Simulation summary

optB88-vdW predicts that ordered Ca₀.₇₅Sr₀.₂₅ in Pm3̄m, cubic has a heat of formation of 0.02 eV per atom. SevenNet-0 (machine-learned potential) gives Mo₅CrN₆ in C2/m, monoclinic a min. optical phonon freq. at Γ (imag. as negative) of -87.69 cm^-1.